DFT results

## ordered InP₀.₂₅As₀.₇₅ (No. 166)
MACE-MPA-0 (machine-learned potential) results
cell volume per atom: 23 Å^3/atom